At the ωB97M-V/C-PCM//B3LYP-D4 with no outer waters level, the conversion of [Pd(H₂O)₄]²⁺ to [Pd(C₂H₈N₂)(H₂O)₂]²⁺ in water with uptake of one C₂H₈N₂ and loss of 2 H₂O (ligand, in any protonation state: ethylenediamine) (remark: the same calculation in ωB97M-V/SMD missed its lab check) shows a binding constant expressed as log10 K at 25 °C of 36.9. According to PBE0-D3(BJ)/SMD//B3LYP-D4 with 12 explicit outer waters, the binding of Cl⁻ to [BiCl₂(H₂O)₆]⁺ in water to give [BiCl₃(H₂O)₃] and 3 H₂O (remark: the same calculation in ωB97M-V/SMD missed its lab check; the method's mean absolute error on like measurements is 2.2 log units) has a binding constant expressed as log10 K at 25 °C of 5.0. At the ωB97M-V/SMD//B3LYP-D4 with 12 explicit outer waters level, the aqueous-phase ligand exchange [Pd(H₂O)₄]²⁺ + C₃H₃N₂⁻ → [Pd(C₃H₄N₂)(OH)(H₂O)₂]⁺ + H₂O (ligand, in any protonation state: imidazole) (remark: this method missed its lab check; the method's mean absolute error on like measurements is 1.8 log units; a structure keeps a stray imaginary mode) shows a binding constant expressed as log10 K at 25 °C of 22.6 and a standard-state reaction Gibbs free energy (25 °C) of -128.8 kJ mol⁻¹. According to r2SCAN-D4/SMD//B3LYP-D4 with no outer waters, the aqueous-phase ligand exchange [Cu(H₂O)₄]⁺ + C₃H₂O₄²⁻ → [Cu(C₃H₂O₄)(H₂O)₂]⁻ + 2 H₂O (ligand, in any protonation state: malonate) (remark: the same calculation in ωB97M-V/SMD missed its lab check; the method's mean absolute error on like measurements is 8.8 log units) has a binding constant expressed as log10 K at 25 °C of 9.4. At the ωB97M-V/SMD//B3LYP-D4 with no outer waters level, the ligand exchange reaction [Ru(H₂O)₆]³⁺ + HO₂⁻ → [Ru(HO₂)(H₂O)₅]²⁺ + H₂O in water (ligand, in any protonation state: peroxide) (remark: this method missed its lab check; the method's mean absolute error on like measurements is 8.1 log units) shows a binding constant expressed as log10 K at 25 °C of 29.2 and a standard-state reaction Gibbs free energy (25 °C) of -166.7 kJ mol⁻¹. At the PBE0-D3(BJ)/SMD//B3LYP-D4 with no outer waters level, the ligand exchange reaction [Fe(H₂O)₆]³⁺ + C₃H₆NO₂⁻ → [Fe(C₃H₇NO₂)(OH)(H₂O)₄]²⁺ + H₂O in water (ligand, in any protonation state: L-alaninate) (remark: the same calculation in ωB97M-V/SMD missed its lab check; the method's mean absolute error on like measurements is 8.8 log units) shows a binding constant expressed as log10 K at 25 °C of 25.2. According to r2SCAN-D4/SMD//B3LYP-D4 with 12 explicit outer waters, the reaction of [Au(NH₃)₃(H₂O)]³⁺ with NH₃ in water to yield [Au(NH₃)₄]³⁺ and H₂O (remark: the same calculation in ωB97M-V/SMD missed its lab check; the method's mean absolute error on like measurements is 1.9 log units) has a binding constant expressed as log10 K at 25 °C of 7.5. According to PBE0-D3(BJ)/SMD//B3LYP-D4 with 12 explicit outer waters, the reaction [Pb(H₂O)₆]²⁺ + C₂H₄NO₂⁻ ⇌ [Pb(C₂H₄NO₂)(H₂O)₃]⁺ + 3 H₂O in aqueous solution (ligand, in any protonation state: glycinate) (remark: the same calculation in ωB97M-V/SMD missed its lab check; the method's mean absolute error on like measurements is 2.2 log units) has a binding constant expressed as log10 K at 25 °C of 5.6. At the r2SCAN-D4/SMD//B3LYP-D4 with 12 explicit outer waters level, the displacement of 2 H₂O from aqueous [Cr(H₂O)₆]³⁺ by one C₂H₄NO₂⁻ anion to form [Cr(C₂H₄NO₂)(H₂O)₄]²⁺ (ligand, in any protonation state: glycinate) (remark: the same calculation in ωB97M-V/SMD missed its lab check; the method's mean absolute error on like measurements is 1.9 log units) shows a binding constant expressed as log10 K at 25 °C of 10.0. According to PBE0-D3(BJ)/SMD//B3LYP-D4 with no outer waters, the reaction [Cu(H₂O)₆]²⁺ + C₆H₄NO₂⁻ ⇌ [Cu(C₆H₄NO₂)(H₂O)₄]⁺ + 2 H₂O in aqueous solution (ligand, in any protonation state: picolinate) (remark: the same calculation in ωB97M-V/SMD missed its lab check; the method's mean absolute error on like measurements is 8.8 log units) has a binding constant expressed as log10 K at 25 °C of 18.0. According to r2SCAN-D4/SMD//B3LYP-D4 with no outer waters, the solution-phase equilibrium C₆H₄O₂²⁻ + [Pb(H₂O)₆]²⁺ ⇌ [Pb(C₆H₄O₂)(H₂O)₂]⁰ + 4 H₂O (solvent: water) (ligand, in any protonation state: catecholate) (remark: the same calculation in ωB97M-V/SMD missed its lab check; the method's mean absolute error on like measurements is 8.8 log units) has a binding constant expressed as log10 K at 25 °C of 29.6. According to r2SCAN-D4/SMD//B3LYP-D4 with no outer waters, the ligand exchange reaction [Ga(H₂O)₆]³⁺ + H₂NSO₃⁻ → [Ga(H₂NSO₃)(H₂O)₅]²⁺ + H₂O in water (ligand, in any protonation state: sulfamate) (remark: the same calculation in ωB97M-V/SMD missed its lab check; the method's mean absolute error on like measurements is 8.8 log units) has a binding constant expressed as log10 K at 25 °C of 5.1. At the PBE0-D3(BJ)/SMD//B3LYP-D4 with 12 explicit outer waters level, the displacement of H₂O from [GeCl₅(H₂O)]⁻ by Cl⁻ to form [GeCl₆]²⁻ in water (remark: the same calculation in ωB97M-V/SMD missed its lab check; the method's mean absolute error on like measurements is 2.2 log units) shows a binding constant expressed as log10 K at 25 °C of -6.5. According to ωB97M-V/SMD//B3LYP-D4 with 12 explicit outer waters, complex formation in water (C₃H₂O₄²⁻ + [Au(H₂O)₄]³⁺ ⇌ [Au(C₃H₃O₄)(OH)(H₂O)₂]⁺ + H₂O) (ligand, in any protonation state: malonate) (remark: this method missed its lab check; the method's mean absolute error on like measurements is 1.8 log units) has a binding constant expressed as log10 K at 25 °C of 14.2 and a standard-state reaction Gibbs free energy (25 °C) of -80.9 kJ mol⁻¹. At the ωB97M-V/SMD//B3LYP-D4 with no outer waters level, the aqueous equilibrium [Sr(H2O)9]²⁺ + H2PO4⁻ ⇌ [Sr(H2PO4)(H2O)7]⁺ + 2 H2O (ligand, in any protonation state: phosphate) (remark: this method missed its lab check; the method's mean absolute error on like measurements is 8.1 log units) shows a binding constant expressed as log10 K at 25 °C of 2.8 and a standard-state reaction Gibbs free energy (25 °C) of -15.9 kJ mol⁻¹. According to DLPNO-CCSD(T)/CBS//B3LYP-D4 plus ωB97M-V/SMD solvation with no outer waters, the displacement of 2 H₂O from aqueous [In(H₂O)₆]³⁺ by one C₆H₄NO₂⁻ anion to form [In(C₆H₄NO₂)(H₂O)₄]²⁺ (ligand, in any protonation state: picolinate) (remark: the same calculation in ωB97M-V/SMD missed its lab check; the method's mean absolute error on like measurements is 9.5 log units) has a binding constant expressed as log10 K at 25 °C of 18.6.